Formula  Symmetry  System  Theory  m_e* [m0]
ordered Sc0.5Al0.5N  #123  -1.5% [110] uniaxial strain, lateral dimensions fixed  DFT-LDA  0.18